trigonal ZrP2O6F2 [#164], biaxial ε∥ = +3%, (0001) plane by SevenNet-0+D3(BJ) (machine-learned potential) => lowest zone-center optical phonon frequency (negative if imaginary) 62.39 cm-1
KCd4Sb3 [P4/mmm] by MACE-MPA-0 (machine-learned potential) => mean atomic volume 31.9 Å3/atom
rhombohedral ordered SnSe0.5S1.5 [#166], biaxial ε∥ = -1.2%, (0001) plane by DFT (r2SCAN) => strain-induced change in total energy 2.218 meV atom⁻¹, ⟨σ∥⟩ (tension positive) -1.234 GPa
orthorhombic ordered CdS0.25Se0.5Te0.25 [#65] by DFT (PBEsol) => mean NN distance 2.781 Å, unit-cell parameter a 8.098 Å, lattice parameter b 11.37 Å, unit-cell parameter c 3.954 Å, average of the 6 shortest interatomic distances from the Cd site 2.836 Å
tetragonal Fe3Pd2 [#139] by rMS-RPBEl => mean atomic volume 13.2 Å3/atom
trigonal TaMo2S2Se4 [#156] by vdW-DF3-opt1 => average DOS within approximately ±0.2 eV of the Fermi level 0.463 states/eV per atom
Ga6AlSb7 [I-4m2] by DFT (PBEsol) => heat of formation -0.12 eV/atom
tetragonal KCuCl2 [#122] by DFT (PBEsol) => lowest zone-center optical phonon frequency (negative if imaginary) 50.37 cm-1, ⟨ε∞⟩ 3.475, long-wavelength index of refraction (isotropic average) 1.864
rhombohedral CaMgSbCl [#166], cell parameters taken from CaMgAsCl by DD-r²SCANH+SOC => computed direct band gap 2.836 eV
LaRh2Si2N [I4/mmm], +1.5% biaxial strain in the (100) plane by PET-OMAD-S (machine-learned potential) => mean atomic volume 15.7 Å3/atom
cubic InN [#216], biaxial ε∥ = -0.8%, (001) plane by DFT (PBEsol) => lowest zone-center optical phonon frequency (negative if imaginary) 452.0 cm-1
AlB2-type NbB2 [P6/mmm], +1.6% biaxial strain in the (10-10) plane by hybrid DFT (HSE06) (remark: without LO-TO splitting) => maximum zone-center phonon frequency (no LO-TO splitting) 839 cm-1
monoclinic MgPb2I6 [#12], -3% [010] uniaxial strain by HSE06+D3(BJ) => computed direct band gap 3.194 eV, strain-induced change in total energy 3.102 meV atom⁻¹, σ (uniaxial, tension positive) -0.893 GPa
Hf2ZrAl [P4/mmm] by DFT (r2SCAN) => basal-plane ρλ 14.84 10⁻¹⁶ Ω m², ρλ figure of merit for c-axis transport 12.85 10⁻¹⁶ Ω m²
La2PtTe [R-3m] by DFT (PBEsol) => mean atomic volume 29.8 Å3/atom
monoclinic ordered In0.25Al0.75P0.5Sb0.25As0.25 [#8] by DFT (PBEsol) => bulk elastic modulus 69 GPa